Q: What does LAK give for a two-dimensional structure of TiSn2S6?
A: The VBM depth below vacuum is 6.94 eV.

Q: What does DFT (PBE) give for a two-dimensional structure of BiSb3Se6?
A: The VBM depth below vacuum is 5.59 eV.

Task: estimate the PBE0@PBE result for a two-dimensional structure of Sn3SO6.
Answer: VBM depth below vacuum 6.58 eV

Q: What does DFT (PBEsol) give for a sheet of In2Ga2S3Te?
A: The VBM depth below vacuum is 5.36 eV.

Q: What does DFT (PBEsol) give for a sheet of BiTeCl?
A: The VBM depth below vacuum is 5.91 eV.

Q: What does WC give for a two-dimensional structure of BiSbTe3 (+3% biaxial strain in its plane)?
A: The VBM depth below vacuum is 5.21 eV.

Q: What does HSE06@PBE give for a two-dimensional structure of BiSbBr6?
A: The VBM depth below vacuum is 7.20 eV.

Task: estimate the WC result for a two-dimensional structure of CdI2 (+2.25% biaxial strain in its plane).
Answer: VBM depth below vacuum 6.42 eV

Q: What does WC give for a sheet of PtSn2S6?
A: The VBM depth below vacuum is 6.35 eV.

Task: estimate the r2SCAN meta-GGA result for a sheet of CaCdCl4.
Answer: VBM depth below vacuum 8.45 eV

Task: estimate the DFT (PBE) result for a two-dimensional structure of InTe (on the lattice of InSe).
Answer: VBM depth below vacuum 4.98 eV

Task: estimate the DFT (PBE) result for a two-dimensional structure of ordered Ge0.5Sn0.5Se2.
Answer: VBM depth below vacuum 5.82 eV